Calculated properties

Crystal  System  Functional  Remark  Result
baddeleyite-type HfO2  W_Hf–H_i center, charge 0, spin 1/2, about C1 symmetry, nucleus: W with 1 H at 1.64 Å and 7 O at 2.01 to 2.23 Å, part of the defect and with the most spin  PBEsol on HSE06 geometries  -  Voronoi spin population of the atom 0.707 electrons
α-quartz SiO2(10-10) surface with 7.6 vicinal Si-OH groups per nm²  etch step (*O)2SiF2 + HF(g) + H2O(g) → (*O)SiF3 + *OH + H2O(g) (HF breaking the Si-O back bond, with H2O as the proton's relay; once the site has reacted with 1 HF), simulation cell of 1.31 nm²  HSE06-D3(BJ)//r²SCAN+rVV10 with a CCSD(T) cluster correction  not checked against measurements; a better way to the gas may need less  energy required to desorb the volatile reaction product -0.03 eV
amorphous InGaZnO4 with a low mass density of 4.75 g cm⁻³  hydroxyl's O at interstitial H (charge +1)  LAK with a full core hole on r²SCAN geometries  such values missed their lab check; a learned potential made the glass; some sites aren't minima in HSE06; some sites include a lasting rearrangement of the glass  E_centroid (O K-edge XAS, 528–548 eV, 1 eV broadening, calibrated to expt. ZnO peak, avg. of the 3 sites bonded to 2 In + 1 Ga) 539.57 eV; site-averaged O K-edge XANES centroid for O coordinated by 3 In (3 sites, range 528–548 eV, broadening 1 eV, aligned to the experimental ZnO peak) 539.13 eV; E_centroid (O K-edge XAS, 528–548 eV, 1 eV broadening, calibrated to expt. ZnO peak, avg. of the 3 sites bonded to 1 In + 1 Ga) 539.29 eV; spectral center of mass of the oxygen K-edge XAS within 528–548 eV, after 1 eV broadening and alignment to the measured ZnO peak, mean over the 4 oxygen sites whose bonded neighbors are 1 indium, 1 gallium and 1 zinc 539.13 eV; E_centroid (O K-edge XAS, 528–548 eV, 1 eV broadening, calibrated to expt. ZnO peak, avg. of the 7 sites bonded to 1 In + 2 Zn) 539.24 eV